First-principles data

compound	symmetry	system	method	remark	calculated band gap [eV]	measured
orthorhombic AuCu	Pmma, no. 51	-	HSE06	-	0.00	-
SnS2	Fd-3m	-	DD-RSH-CAM	-	2.54	SnS2 (P-3m1): band gap = 2.31 eV
tetragonal Sn4GeTe5	I4, no. 79	-	HSE06	-	0.69	-
tetragonal In5AlAs6	P-4m2, no. 115	-	r2SCAN	-	0.41	-
Ba2CN2BrI	Cm	-	HSE06	-	4.91	-
trigonal InGa2AlSb4	P3m1, no. 156	-	HSE06	-	0.59	-
LaNi2PN	Cmcm	-	r2SCAN	-	0.00	-
tetragonal YZrTe	P4/nmm, no. 129	at the lattice parameters of ScZrTe	HISS	-	0.00	-
PtAu2	C2/m	+2.4% uniaxial strain along [100]	r2SCAN	-	0.00	-
tetragonal La2Mn2O3Te2	I4/mmm, no. 139	-	Hartree-Fock	-	8.66	-
tetragonal W2SO5	P4mm, no. 99	biaxial ε∥ = +0.5%, (110) plane	PBEsol	doubtful: it relaxed to a cell whose proportions differ from the given one's by over 8%	0.45	-
sinoite (Si2N2O)	-	biaxial ε∥ = +1.6%, (100) plane	DD-r²SCANH	-	7.95	-
monoclinic NaCP	Cc, no. 9	-	HSE06	-	3.49	-
hexagonal Sc3Zr	P-6m2, no. 187	-	HISS+SOC	-	0.00	-
trigonal SnPtS2Se2	P3m1, no. 156	-	optB88-vdW	-	0.49	-
tetragonal Hf2GaSb3	P-4m2, no. 115	-	r²SCAN+SOC	-	0.00	-
monoclinic In4SeS3	Cm, no. 8	biaxial ε∥ = -1%, (100) plane	r²SCAN50	-	3.92	-
chalcopyrite-type ZnSiP2	-	-	PBEsol	-	1.17	band gap = 2.15 eV (chalcopyrite, single crystal, 77 K, pseudodirect, lowest of three valence bands, polarized optical absorption)
HfZrS2Se2	P1	-	RS-DDH	-	1.26	-
trigonal ZrReS2Te2	P3m1, no. 156	-	HSE06	-	0.00	-
orthorhombic GaAl2BSb4	Amm2, no. 38	-	LDA	-	0.00	-
orthorhombic Ti6Mn3TlIn2	Cmmm, no. 65	-	HISS+SOC	-	0.00	-
monoclinic SnHg4S2Te3	Cm, no. 8	-	HSE06	-	0.00	-
SrZnSi2N4	I-4	-	r²SCAN+rVV10	-	2.25	-